According to r2SCAN+rVV10, the (010) face of strontium disulfide [#15] (slab thickness = 6.7 Å) has a surface energy of 0.92 J/m^2.
At the PET-OMAD-S (machine-learned potential) level, the (100) face of MoN3Y [#40] (slab thickness = 3.7 Å) shows a surface energy of 1.09 J/m^2.
According to r2SCAN, the (11-20) face of LaSeTeTl [#160] (slab thickness = 4.5 Å) has a surface energy of 0.42 J/m^2.
According to PET-OMAD-S (machine-learned potential), the (10-10) surface of Mg3Y3Pt2Al [P-62m] (6.4 Å film) has a surface energy of 1.18 J/m^2.
At the HSE06 level, the (001) surface of Pd8GaGe2 [Immm] (17.4 Å film) (remark: doubtful: it includes the strain energy of another functional's geometry) shows a surface energy of 1.35 J/m^2.
According to r2SCAN+SOC, the (001) surface of Ta2Ru [I4/mmm] (14.5 Å film) has a surface energy of 3.86 J/m^2.
According to HSE06, the (110) face of alpha-zirconium monosilicide [#62] (slab thickness = 6.6 Å) (remark: doubtful: it includes the strain energy of another functional's geometry) has a surface energy of 1.94 J/m^2.
According to SevenNet-l3i5 (machine-learned potential), the (110) face of GdPtSi [#109] (slab thickness = 11.6 Å) has a surface energy of 1.20 J/m^2.
According to HSE12, the (100) face of S5SeZn6 [#5] (slab thickness = 11.5 Å) (remark: doubtful: it includes the strain energy of another functional's geometry) has a surface energy of 0.48 J/m^2.
According to optB88-vdW, the (10-10) face of HfP2Sc [#166] (slab thickness = 5.3 Å) (remark: doubtful: it includes the strain energy of another functional's geometry) has a surface energy of 2.21 J/m^2.
At the r2SCAN level, the (11-20) face of BiNaRbTl [#160] (slab thickness = 5.3 Å) shows a surface energy of 0.24 J/m^2.
According to PBEsol, the (100) face of C2CoSc [#129] (slab thickness = 15.0 Å) has a surface energy of 2.46 J/m^2.